Calculated properties

At the r2SCAN+SOC level, tetragonal YAuSe$_2$ (yttrium gold selenide) (P$\bar{4}$2$_1$m, No. 113) shows a SOC-induced valence-band spin splitting of 11 meV, a CB spin splitting of 10 meV and a conduction-band spin-splitting coefficient α of 0.49 eV Å.
At the r2SCAN+SOC level, BaNb3O7N (Cm) shows a SOC-induced valence-band spin splitting of 0.00 meV, a CB spin splitting of 0.00 meV and a conduction-band spin-splitting coefficient α of 0.05 eV Å.
At the r2SCAN+SOC level, triclinic C$_8$H$_9$N$_3$O (P$\bar{1}$, No. 2) shows a SOC-induced valence-band spin splitting of 0.00 meV, a k-linear spin-splitting coefficient of the valence band of 0.00 eV Å, a CB spin splitting of 0.00 meV and a conduction-band spin-splitting coefficient α of 0.00 eV Å.
At the r2SCAN+SOC level, hexagonal elpasolite Cs$_2$NaGaF$_6$ shows a SOC-induced valence-band spin splitting of 0.00 meV, a k-linear spin-splitting coefficient of the valence band of 0.00 eV Å, a CB spin splitting of 0.00 meV and a conduction-band spin-splitting coefficient α of 0.00 eV Å.
At the r2SCAN+SOC level, tetragonal Ba$_2$RhH$_5$ (barium rhodium hydride) (I4mm, No. 107) shows a SOC-induced valence-band spin splitting of 20 meV and a CB spin splitting of 0.00 meV.
At the r2SCAN+SOC level, monoclinic C$_{10}$H$_{12}$F$_6$O$_6$ (P2$_1$/c, No. 14) shows a SOC-induced valence-band spin splitting of 0.00 meV, a k-linear spin-splitting coefficient of the valence band of 0.00 eV Å, a CB spin splitting of 0.00 meV and a conduction-band spin-splitting coefficient α of 0.00 eV Å.
According to r2SCAN+SOC, tetragonal Rb$_4$SiS$_4$ (P4$_2$/nmc, No. 137) has a SOC-induced valence-band spin splitting of 0.00 meV, a k-linear spin-splitting coefficient of the valence band of 0.00 eV Å, a CB spin splitting of 0.00 meV and a conduction-band spin-splitting coefficient α of 0.00 eV Å.
At the r2SCAN+SOC level, pyrochlore-type Sc$_2$Si$_2$O$_7$ shows a SOC-induced valence-band spin splitting of 0.00 meV, a k-linear spin-splitting coefficient of the valence band of 0.00 eV Å, a CB spin splitting of 0.00 meV and a conduction-band spin-splitting coefficient α of 0.00 eV Å.
According to r2SCAN+SOC, trigonal BaSr$_2$Te$_3$ (barium strontium telluride) (P$\bar{3}$m1, No. 164) has a SOC-induced valence-band spin splitting of 0.00 meV, a k-linear spin-splitting coefficient of the valence band of 0.00 eV Å, a CB spin splitting of 0.00 meV and a conduction-band spin-splitting coefficient α of 0.00 eV Å.
At the r2SCAN+SOC level, C10H18O2 (P21) shows a SOC-induced valence-band spin splitting of 0.00 meV and a CB spin splitting of 0.00 meV.
According to r2SCAN+SOC, hexagonal NaY$_3$SiS$_7$ (P6$_3$, No. 173) has a SOC-induced valence-band spin splitting of 26 meV, a k-linear spin-splitting coefficient of the valence band of 0.28 eV Å and a CB spin splitting of 0.00 meV.
At the r2SCAN+SOC level, K4BiIn3O8 (R-3m) shows a SOC-induced valence-band spin splitting of 0.00 meV, a k-linear spin-splitting coefficient of the valence band of 0.00 eV Å, a CB spin splitting of 0.00 meV and a conduction-band spin-splitting coefficient α of 0.00 eV Å.
According to r2SCAN+SOC, orthorhombic Cs$_2$Pb$_2$BrCl$_5$ (Amm2, No. 38) has a SOC-induced valence-band spin splitting of 0.00 meV, a k-linear spin-splitting coefficient of the valence band of 0.08 eV Å, a CB spin splitting of 23 meV and a conduction-band spin-splitting coefficient α of 0.51 eV Å.
According to r2SCAN+SOC, orthorhombic HgPbP$_{14}$ (mercury lead phosphide) (Pnma, No. 62) has a SOC-induced valence-band spin splitting of 0.00 meV, a k-linear spin-splitting coefficient of the valence band of 0.00 eV Å, a CB spin splitting of 0.00 meV and a conduction-band spin-splitting coefficient α of 0.00 eV Å.
According to r2SCAN+SOC, monoclinic Rb$_4$Ge(P$_2$S$_6$)$_2$ (C2/c, No. 15) has a SOC-induced valence-band spin splitting of 0.00 meV, a k-linear spin-splitting coefficient of the valence band of 0.00 eV Å, a CB spin splitting of 0.00 meV and a conduction-band spin-splitting coefficient α of 0.00 eV Å.
According to r2SCAN+SOC, Bi4HgS7 (Cm) has a SOC-induced valence-band spin splitting of 16 meV, a k-linear spin-splitting coefficient of the valence band of 0.23 eV Å, a CB spin splitting of 59 meV and a conduction-band spin-splitting coefficient α of 0.81 eV Å.
According to r2SCAN+SOC, monoclinic Rb$_2$BaAs$_2$O$_6$ (C2/m, No. 12) has a SOC-induced valence-band spin splitting of 0.00 meV, a k-linear spin-splitting coefficient of the valence band of 0.00 eV Å, a CB spin splitting of 0.00 meV and a conduction-band spin-splitting coefficient α of 0.00 eV Å.
At the r2SCAN+SOC level, orthorhombic CsK$_2$CuO$_2$ (cesium potassium copper oxide) (Pnnm, No. 58) shows a SOC-induced valence-band spin splitting of 0.00 meV, a k-linear spin-splitting coefficient of the valence band of 0.00 eV Å, a CB spin splitting of 0.00 meV and a conduction-band spin-splitting coefficient α of 0.00 eV Å.
According to r2SCAN+SOC, monoclinic C$_2$H$_{10}$N$_2$O$_6$P$_2$Zn$_2$ (P2$_1$/c, No. 14) has a SOC-induced valence-band spin splitting of 0.00 meV, a k-linear spin-splitting coefficient of the valence band of 0.00 eV Å, a CB spin splitting of 0.00 meV and a conduction-band spin-splitting coefficient α of 0.00 eV Å.
At the r2SCAN+SOC level, NaLiBeF4 (Pnma) shows a SOC-induced valence-band spin splitting of 0.00 meV, a k-linear spin-splitting coefficient of the valence band of 0.00 eV Å, a CB spin splitting of 0.00 meV and a conduction-band spin-splitting coefficient α of 0.00 eV Å.
According to r2SCAN+SOC, tetragonal Zr$_2$Pt$_2$AlSb (zirconium platinum aluminum antimonide) (I$\bar{4}$2d, No. 122) has a SOC-induced valence-band spin splitting of 15 meV, a CB spin splitting of 23 meV and a conduction-band spin-splitting coefficient α of 0.29 eV Å.
At the r2SCAN+SOC level, C17H12N2O (P-1) shows a SOC-induced valence-band spin splitting of 0.00 meV, a k-linear spin-splitting coefficient of the valence band of 0.00 eV Å, a CB spin splitting of 0.00 meV and a conduction-band spin-splitting coefficient α of 0.00 eV Å.
According to r2SCAN+SOC, 6R-PbI$_2$ has a SOC-induced valence-band spin splitting of 0.00 meV, a k-linear spin-splitting coefficient of the valence band of 0.00 eV Å, a CB spin splitting of 0.00 meV and a conduction-band spin-splitting coefficient α of 0.00 eV Å.
At the r2SCAN+SOC level, monoclinic Pb$_2$(CN$_2$)Cl$_2$ (C2/m, No. 12) shows a SOC-induced valence-band spin splitting of 0.00 meV, a k-linear spin-splitting coefficient of the valence band of 0.00 eV Å, a CB spin splitting of 0.00 meV and a conduction-band spin-splitting coefficient α of 0.00 eV Å.